| Formula | Symmetry | Functional | Result |
|---|---|---|---|
| orthorhombic ZrRuSi | #62 | DFT (PBEsol) | volumetric mass density 7.72 g/cm³; N(E_F) 0.44 per eV per atom |
| AgBe71 | P-62m | r2SCAN meta-GGA | volumetric mass density 2.13 g/cm³; energy relative to the most stable decomposition products 16 meV/atom; cohesive energy of the solid 3.77 eV per atom; N(E_F) 0.07 per eV per atom |
| monoclinic Tl2ZnI4 | #11 | r2SCAN+rVV10 | volumetric mass density 6.04 g/cm³; energy relative to the most stable decomposition products 5 meV/atom; cohesive energy of the solid 2.45 eV per atom |
| monoclinic Sr2BiCoO6 | #14 | r2SCAN+U | volumetric mass density 6.79 g/cm³; energy relative to the most stable decomposition products 24 meV/atom |